DFT results

adsorbate-free Cu(111), surface Cu atom (bonded to 9 Cu, and to C of the adsorbate; 0.1 Å above the adsorbate-free surface's top heavy atom; one of 3 alike) beside reacted tricarbonyl(1,3-cyclohexadiene)ruthenium (split into C8H8O2Ru (on Cu) and CO (on Cu)), coverage 1.14 per nm² | r²SCAN on r²SCAN+rVV10 geometries (remark: other products may be lower) | net Bader charge of the copper atom in the ground state: 0.10 e | Bader charge on core-ionised Cu, counting the hole's positive charge: 0.56 e | spread of the Cu 2p3/2 initial-state shifts across like atoms (highest minus lowest): 0.08 eV
Ta(110) with its terrace covered by 0.8 Cl per nm², etch step *TaCl4 + *Cl → TaCl5(g) (the Ta is an adatom, and takes Cl from the terrace), 1.23 nm² cell | rev-vdW-DF2//r²SCAN+rVV10 (remark: not checked against measurements; its electronic state is in doubt) | desorption energy of the gas-phase product from its most stable adsorbed configuration found: 4.74 eV
rutile TiO2, (100) film at +1% biaxial strain, space group C2/m, the ideal rutile cell's axes, single domain at 0 K and fixed strain | r²SCAN+rVV10 with PBEsol's Born charges and ε∞ (remark: this method missed its lab check; functionals disagree on whether it's polar; its symmetry isn't settled; undoped rutile TiO2 comes out much too soft) | effective dielectric constant perpendicular to the film plane over a ±1 MV/cm field range: 241 | P_ind normal to the film (E = 1 MV/cm): 21.26 μC/cm² | stored energy density at an out-of-plane field of 1 MV/cm: 8.95 J/cm³
zinc-blende aluminum arsenide, V_As-H_i pair, charge -2, Cs symmetry, atom: the defect's H, with 2 Al as neighbours | r²SCAN | single-atom spring constant k_max along the stiffest direction with all other atoms clamped: 12.6 eV/Å² | self-force constant along the middle principal axis with the rest of the lattice frozen: 0.72 eV/Å² | lowest eigenvalue of the single-atom Hessian (all other atoms frozen): 0.62 eV/Å² | H − D isotopic difference in harmonic zero-point vibrational energy (ZPVE): 48 meV
(2×1)-reconstructed Si(100) surface with each dimer atom capped by a single H, etch step (*Si)2(*SiH)SiBr + HF(g) → (*Si)2SiBrF + *SiH2 (HF breaking the Si-Si dimer bond), 1.18 nm² cell | HSE06-D3(BJ)//r²SCAN+rVV10 (remark: not checked against measurements) | adsorption energy of the pre-reaction complex (negative if exothermic): -0.29 eV | reaction energy from separated reactants to product: -1.03 eV
the gas-phase ion-pair formation e⁻ + SiCl3(SH) → SiCl3⁺ + SH⁻ + e⁻ | CCSD(T)//ωB97X-D3(BJ) (remark: not checked against measurements) | thermodynamic threshold (T = 0 K): 9.40 eV
anosovite-type tantalum(V) nitride, Ge_Ta, on the 8f site with 6 N neighbours at a mean 2.09 Å | r²SCAN (remark: this charge state isn't settled) | distance between Ge and its nearest neighbor N in the +3 charge state: 1.89 Å | Δr(Ge) from the lattice site, q = +3: 0.29 Å | distance between Ge and its nearest neighbor N in the +2 charge state: 1.89 Å | Δr(Ge) from the lattice site, q = +2: 0.29 Å | distance between Ge and its nearest neighbor N in the -1 charge state: 1.85 Å | Δr(Ge) from the lattice site, q = -1: 0.13 Å
adsorbate-free Pt(111), surface Pt atom (bonded to 9 Pt, and to Mo of the adsorbate; level with the adsorbate-free surface's top heavy atom) beside the adsorbed product of the step MoO2Cl2 → MoO2Cl* + Cl*, coverage 0.94 per nm² | r²SCAN on r²SCAN+rVV10 geometries (remark: the program warned about the relaxation's electronic state; the product may have lower forms) | net Bader charge of the platinum atom in the ground state: -0.07 e | Bader charge on core-ionised Pt, counting the hole's positive charge: 0.00 e